When hexagonal LaPt4Hg(10-10) in P6_3mc, no. 186 is calculated with DFT-r2SCAN, the specific surface energy is 1.30 J m-2.
When monoclinic Li6MgCd3Sb2O12 in P2, no. 3 is calculated with DFT-r2SCAN, the total magnetic moment per atom is 0.00 Bohr magnetons per atom.